{"formula": "hexagonal ZrNbC2", "sg": "P6_3/mmc", "case": "compare: structure", "xc": "BEEF-vdW against the same structure relaxed again", "energy in BEEF-vdW above the lower structure in its try's report [meV per atom]": 58}
{"formula": "orthorhombic BaB2O4", "sg": "Pbcn", "case": "compare: structure", "xc": "BEEF-vdW against the same structure relaxed again", "energy in BEEF-vdW above the lower structure in its try's report [meV per atom]": -14}